DFT results

Compound; Space group; Case; Theory; Ionization potential [eV]
NiO24P6Sb3; R3, rhombohedral; (0001) face, Ni-terminated, with 3 O beneath, from the bulk band edges; r²SCAN+U; 8.22
LiNO3; R-3c; (10-11) surface, ending in half a plane of LiO2 over NO, from the bulk band edges; HSE06; 8.77
Ca5(BO3)3F; Cm; (11-1) surface, ending in Ca2OF over O, from the bulk band edges; r²SCAN; 5.21
B6BrCs3H12Se4; P63mc, hexagonal; (10-10) face, terminated by half a layer of H2Br2, with 2 H beneath, from the bulk band edges; HSE06; 6.75
KCrP2S7; C2; (001) surface, ending in half a plane of K over S, from the bulk band edges; r²SCAN; 5.18
O12PtSr4Zr3; P-1, triclinic; (001) face, terminated by 2 O, with 2 Zr beneath, from the bulk band edges; HSE06; 5.74
C2H2AgClN2S2; P212121, orthorhombic; (010) face, H-terminated, with S, N and C beneath, from the bulk band edges; HSE06; 6.14
MgO3Pd; R3c, rhombohedral; (10-14) face, O-terminated, with Mg beneath, from the bulk band edges; HSE06; 6.62
Na2O2 (sodium peroxide); P-62m, hexagonal; (11-20) face, terminated by 2 Na, with Na and 6 O beneath, from the bulk band edges; r²SCAN; 2.65
O12ScY7; C2/c, monoclinic; (001) face, YO2-terminated, with YScO2 beneath, from the bulk band edges; r²SCAN; 5.41
Br5Cs3Hg; Pnma, orthorhombic; (011) face, Br-terminated, with Br and Hg beneath, from the bulk band edges; HSE06; 7.21
orthorhombic perovskite lanthanum chromium oxide; -; (121) face, terminated by 4 O, with O beneath, from the bulk band edges; r²SCAN+U; 5.48